DFT results

orthorhombic ZrMoIr2Si2 (Pmn21), (100) slab, film thickness 3.8 Å / r2SCAN meta-GGA / workfunction 4.5 eV
rhombohedral diantimony trisulfide (R-3m), free-standing 2D crystal, number of layers: 1 / r2SCAN+D3(BJ) / energy of cleavage 0.3 J m⁻²
L12 Pt3Zn, (111) slab, film thickness 8.9 Å / PW91 / workfunction 5.2 eV
hexagonal tungsten dinitride (P-6m2) / r2SCAN meta-GGA / calculated Eg^dir 1.542 eV
calcite-type chromium orthoborate, Sn-on-Cr substitution, 1 out of 8 / PBE+U / total spin moment per cell 22 μB / highest spin magnetic moment among all atomic sites 3.189 μB
CoNi3Si8 (Pmmm), Mn substituting for Ni (site 2 of 2), 1 in 6 / MACE-MPA-0 (machine-learned potential) / ΔE_sub 0.4 eV
hexagonal CaFCl (P63/mmc), (11-20) slab, film thickness 7.9 Å / DFT (PBE) / calculated Eg^dir 5.303 eV
C14 Laves phase TiFe2 (P63/mmc), Mn-on-Ti substitution, x_Mn = 8.33% / DFT (PBEsol) / lattice parameter a 4.656 angstrom / c-axis lattice parameter 7.636 angstrom / average bond length at the dopant site (16 nearest neighbors) 2.742 angstrom / ΔV/V (per-atom volumes) -0.200 %
orthorhombic PdNiSi2 (Pmn21) / AM05 / DOS within ~0.2 eV of EF 0.292 states/eV per atom
monoclinic W2Re2S4TeSe3 (Pm) / vdW-DF (remark: doubtful: it includes the strain energy of another functional's geometry) / alloy formation enthalpy from the Pm parent compounds WReS2Se2 and WReS2Te2 2.547 meV/atom
MoAsI (P63mc), neutral I-on-As antisite, 24-atom cell, from the pure elements / PET-MAD-S 1.6 (machine-learned potential) (remark: doubtful: it includes the strain energy of another functional's geometry) / E_f 0.6 eV
monoclinic TiGeSi (C2/c), (001) slab, film thickness 4.3 Å / DFT (PBEsol) / DOS within ~0.2 eV of EF 0.762 states/eV per atom
trigonal ordered Cd0.5Zn0.5O (P3m1), (11-20) slab, film thickness 13.5 Å / PBEsol0 / electron affinity 4.4 eV
K (Im-3m), (001) surface, 15.6 Å film / r2SCAN+rVV10 / workfunction 2.2 eV [observed: K (Im-3m): work function 2.2 eV (photoelectric)]
orthorhombic gold sesquioxide (Fdd2), Cl-on-O substitution (2-fold site), 1 out of 18 / SevenNet-0 (machine-learned potential) / ΔE_sub 0.4 eV
monoclinic ordered Si1.5Ge1.5N4 (Pm) / PET-OMat-S (machine-learned potential) / volume per atom 12 Å³/atom
ZrTiNO (R3m), Nb substituting for Ti, 14.3% Nb / r2SCAN meta-GGA / DOS within ~0.4 eV of EF 0.374 states/eV per atom
monoclinic Al4BAs5 (Cm), neutral As monovacancy (site 3 of 5), 30-atom host supercell, chemical potentials taken from the elemental phases / MACE-MPA-0 (machine-learned potential) / E_f 2.9 eV
orthorhombic TiW4 (Fmmm), (010) slab, film thickness 4.5 Å / DFT (PBE) / DOS within ~0.2 eV of EF 1.530 states/eV per atom
tetragonal zirconium(IV) oxide (P42/nmc), (100) slab, film thickness 3.6 Å / DFT (PBE) / ionization potential 6.1 eV
rhombohedral InAlO3 (R32), Sn-on-In substitution, x_Sn = 12.5% / DFT (PBE) / calculated largest gap near EF 2.380 eV / calculated energy gap between occupied and unoccupied states 0.000 eV
C49-titanium disilicide, (001) slab, film thickness 12.5 Å / DFT (PBE) / mean nearest-neighbor separation 2.486 angstrom / slab thickness between the outermost nuclei 10.98 angstrom / minimum nearest-neighbour distance 2.375 angstrom
TiSiN2O (Cc) / r2SCAN meta-GGA (remark: doubtful: it includes the strain energy of another functional's geometry) / enthalpy of formation -1.9 eV/atom
monoclinic Mg5HgSSe5 (Cm) / DFT (PBEsol) / enthalpy of formation -1.1 eV/atom
monoclinic Hf2GeSiO8 (C2/m) / r2SCAN meta-GGA / directionally averaged hole effective mass (harmonic mean) 1.699 m_0
Hf2Zr2SeS3Te4, sheet / PET-MAD-S 1.6 (machine-learned potential) / E_mix (reference: HfZrSe2Te2 and HfZrS2Te2 sheets of the same type) 0.240 meV/atom
rhombohedral ScBi2AlO6 (R3) / DFT (PBE) / crystallographic density Dx 7.240 g/cm^3 / mean nearest-neighbor separation 2.052 angstrom / lattice parameter a 5.628 angstrom / c-axis lattice parameter 14.70 angstrom / avg. distance from Bi to its 6 NNs 2.426 angstrom
orthorhombic ordered Ni2Ge0.5Si0.5 (Pmn21), (010) slab, film thickness 5.0 Å / r2SCAN meta-GGA / DOS within ~0.2 eV of EF 0.734 states/eV per atom
vanadium aluminium carbide MAX phase, (11-20) slab, film thickness 5.8 Å / DFT (PBEsol) (remark: doubtful: the average over energy may be far from the value at the Fermi level itself, and can even change the other way) / DOS within ~0.2 eV of EF 0.599 states/eV per atom
tetragonal ordered Sn0.5Ge0.5O2 (I41/a) / HSE06@PBE / calculated Eg^dir 2.549 eV
orthorhombic ordered In0.8Ga0.2Sb (Imm2) / PET-MAD-S 1.6 (machine-learned potential) / K0 44 GPa
HfSiO4 (I41/amd), Nb substituting for Hf, 1 in 6 / BLYP / total spin moment per cell 1 μB / highest spin magnetic moment among all atomic sites 0.747 μB